Simulation summary

| Formula | Space group | System | Method | Remark | Result |
|---|---|---|---|---|---|
| Cd3(AsO4)2 | #14 | W(As), site 4e at 0.39 0.09 0.19 | r2SCAN with HSE06 band edges | - | transition level above valence band (+1/0) 3.47 eV; transition level below conduction band (+1/0) 0.04 eV |
| LaNiIO6 | #149 | - | DFT (r2SCAN) | - | rms displacement at 298 K (La, c) 0.067 Å; rms displacement at 298 K (La, perpendicular to c) 0.084 Å; rms displacement at 298 K (Ni, c) 0.085 Å; rms displacement at 298 K (Ni, perpendicular to c) 0.069 Å; rms displacement at 298 K (I, c) 0.067 Å; rms displacement at 298 K (I, perpendicular to c) 0.061 Å |
| GaNbO4 | #12 | F(O), site 4i at 0.14 0 0.02, in the growth that favours it most | r2SCAN with HSE06 band edges | further charges may be stable | formation energy with Fermi level in mid gap -0.74 eV |
| CeBr3 | #176 | - | r2SCAN+U | - | rms displacement along one axis at 298 K (Ce) 0.109 Å; rms displacement along one axis at 298 K (Br) 0.117 Å |